Computed values

formula, symmetry, method, result
MnNiRh2, P4/mmm, DFT-r2SCAN, permittivity at 633 nm (ε1) -14; permittivity at 633 nm (ε2) 26
Tl2InUTe4, P2/m, r²SCAN+rVV10, mean Bader charge (Tl) 0.46 e; mean Bader charge (In) 0.84 e; mean Bader charge (U) 1.71 e; mean Bader charge (Te) -0.87 e
MoNi12In3, P4/mmm, DFT-r2SCAN, field gradient Vzz (Mo) 3.01 ×10²¹ V/m²; field gradient's asymmetry (Mo) 0.00; quadrupole coupling size (Mo) 1.60 MHz; highest NQR line (Mo) 0.480 MHz
La2AgSi2, P4/mbm, DFT-r2SCAN, interband ε2 (0.5 eV) 30; interband ε2 (0.75 eV) 24; interband ε2 (1 eV) 19; interband ε2 (1.25 eV) 14; interband ε2 (1.5 eV) 15; interband ε2 (2 eV) 18